Simulation summary

Sc₂CoNi (space group #225) by r²SCAN => bulk modulus 106 GPa
TiVRh (space group #65) by r²SCAN => bulk modulus 171 GPa
Sr₂Pt₈Ge (space group #38) by r²SCAN => bulk modulus 155 GPa
ZrPt₅ (space group #65) by r²SCAN => bulk modulus 242 GPa
ScRh6Al5 (space group Cmmm) by r²SCAN => bulk modulus 202 GPa
NiPtTe₃ (space group #166) by r2SCAN+rVV10 => bulk modulus 56 GPa
SrNi₃B (space group #74) by r²SCAN => bulk modulus 106 GPa
barium aluminum tantalate (space group #225) by r²SCAN => bulk modulus 178 GPa
YScPt2Ga4 (space group Amm2) by r²SCAN => bulk modulus 123 GPa
Ag₃Bi₃ZrS₈ (space group #166) by r²SCAN => bulk modulus 59 GPa
Ti₃Nb₂Sn (space group #65) by r²SCAN => bulk modulus 135 GPa
Zr₃V₄Fe₂ (space group #2) by r²SCAN => bulk modulus 120 GPa
arsenic trifluoride (space group #33) by r2SCAN+rVV10 => bulk modulus 16 GPa
Li2CrO4·2H2O (space group P212121) by r²SCAN => bulk modulus 38 GPa
MgAg₅ (space group #155) by r²SCAN => bulk modulus 93 GPa
SrZn₂In₂ (space group #139) by r²SCAN => bulk modulus 52 GPa